DFT results

Ag₄SrGe₂ [P2/m], neutral Ge vacancy defect, 28-site supercell / HSE06 / density of states within about 0.4 eV of the Fermi energy: 0.290 states/eV per atom
Ca2Ir2GaAl [C2/c], Ru substituting for Ir, 1 in 8 / optPBE-vdW / density of states within about 0.4 eV of the Fermi energy: 0.419 states/eV per atom
Mo₂Nb₂TaSi₁₀ [Fmmm], neutral Nb vacancy defect, 45-site supercell / r2SCAN+rVV10 / density of states within about 0.4 eV of the Fermi energy: 0.323 states/eV per atom
L12 CrPt3 [Pm-3m], Zn substituting for Cr, 1 in 8 / r2SCAN / density of states within about 0.4 eV of the Fermi energy: 1.069 states/eV per atom / spin polarisation in the vicinity of the Fermi level: 45.94 % / total spin moment per cell: 20.8 Bohr magnetons / highest spin moment of any atom: 3.165 Bohr magnetons
Ni₃La₄Sb₈ [Fmm2] / optB88-vdW / density of states within about 0.4 eV of the Fermi energy: 0.557 states/eV per atom
ZnPt₂Sc [I4/mmm], neutral Sc vacancy defect, 32-site supercell / HSE06 / density of states within about 0.4 eV of the Fermi energy: 0.238 states/eV per atom
ordered Hf₁.₅Zr₀.₅N [P3̄m1], W dopant on a Zr site, substitution level 1/6 / BEEF-vdW / density of states within about 0.4 eV of the Fermi energy: 0.633 states/eV per atom
Y₄SiAs₂Se [I4̄m2] / mBEEF / density of states within about 0.4 eV of the Fermi energy: 0.134 states/eV per atom
CdPb₂S₂Se [I4/mmm] / HSE06 / density of states within about 0.4 eV of the Fermi energy: 0.018 states/eV per atom
Al₂ZnCu₄Mn [P4/mmm], Cd dopant on an Al site (next to 8 Cu and 4 Mn), substitution level 1/8 / PBEsol / density of states within about 0.4 eV of the Fermi energy: 0.390 states/eV per atom / spin polarisation in the vicinity of the Fermi level: -24.00 % / total spin moment per cell: 13.07 Bohr magnetons / highest spin moment of any atom: 3.275 Bohr magnetons
Nb₃AsTe₃ [P6₃/m] / HSE06 / density of states within about 0.4 eV of the Fermi energy: 0.289 states/eV per atom
AgCo₂Zr₃ [P4/mmm] / LDA (remark: doubtful: the cells may be in different spin or electronic states, so their differences needn't come from the stated change) / density of states within about 0.4 eV of the Fermi energy: 1.089 states/eV per atom
GaCuTa₄ [P4/mcc] / GAM / density of states within about 0.4 eV of the Fermi energy: 0.728 states/eV per atom
Ga₄InP₂Sb₃ [Cm], Si dopant on a Ga site (next to 1 P and 3 Sb), substitution level 1/12 / PBEsol / density of states within about 0.4 eV of the Fermi energy: 0.180 states/eV per atom
MoSi2-type Au2Al [I4/mmm], In substituting for Al, 1 in 9 / r2SCAN+SOC / density of states within about 0.4 eV of the Fermi energy: 0.234 states/eV per atom
Au₅MgAs [P4/mmm], neutral Au vacancy defect (10-fold site), 28-site supercell / HSE06 / density of states within about 0.4 eV of the Fermi energy: 0.325 states/eV per atom
Zr4AuGa [P4/mcc], neutral Au-on-Zr antisite, 24-atom cell / LDA / density of states within about 0.4 eV of the Fermi energy: 1.083 states/eV per atom
NbCo [P21/m] / r2SCAN / density of states within about 0.4 eV of the Fermi energy: 0.705 states/eV per atom
PtMo₂Nb [P4₂/mmc], neutral Nb vacancy defect, 32-site supercell / optPBE-vdW / density of states within about 0.4 eV of the Fermi energy: 1.078 states/eV per atom
NiMo₉Si₆ [C2], neutral Si vacancy defect (next to 9 Mo and 1 Ni), 32-site supercell / r2SCAN+SOC / density of states within about 0.4 eV of the Fermi energy: 0.603 states/eV per atom
Ga₁₁ZnTi₄ [P4mm], Nb dopant on a Ti site (site 3 of 4), 25% Nb doping / r2SCAN+SOC / density of states within about 0.4 eV of the Fermi energy: 0.273 states/eV per atom
Ru₃Mo₂W [P6̄m2] / r2SCAN / density of states within about 0.4 eV of the Fermi energy: 0.866 states/eV per atom
Cu₂GeTe₃ [Cm], Pt dopant on a Cu site, substitution level 1/10 / PBEsol / density of states within about 0.4 eV of the Fermi energy: 0.288 states/eV per atom
In₄CuMg [I4/mcm], Li dopant on a Mg site, substitution level 1/4 / HSE03 (remark: doubtful) / density of states within about 0.4 eV of the Fermi energy: 0.298 states/eV per atom
RuMoTi₂ [P4/mmm] / r2SCAN+rVV10 / density of states within about 0.4 eV of the Fermi energy: 0.825 states/eV per atom
Ti₃S₅Te [P3m1], neutral O interstitial defect, 36-site supercell / r2SCAN / density of states within about 0.4 eV of the Fermi energy: 0.331 states/eV per atom
Ti₄BaS₈ [R3̄m], neutral Ba self-interstitial, 26-site supercell / HSE06 / density of states within about 0.4 eV of the Fermi energy: 0.439 states/eV per atom
GaAg₂CaS₄ [I4̄2m] / LDA / density of states within about 0.4 eV of the Fermi energy: 0.236 states/eV per atom
Au₃LaGe [P1] / BLYP / density of states within about 0.4 eV of the Fermi energy: 0.441 states/eV per atom
CrNi₂₄Ge₁₁ [P6̄2m] / r2SCAN / density of states within about 0.4 eV of the Fermi energy: 0.606 states/eV per atom / spin polarisation in the vicinity of the Fermi level: 6.16 % / highest spin moment of any atom: 3.009 Bohr magnetons
VNbGe₂Sb₂ [P4mm], neutral Nb vacancy defect, 24-site supercell / HISS+SOC / density of states within about 0.4 eV of the Fermi energy: 0.221 states/eV per atom
Ge₃SiC [Cm], Al dopant on a Si site (next to 1 C), 25% Al doping / AM05 / density of states within about 0.4 eV of the Fermi energy: 0.101 states/eV per atom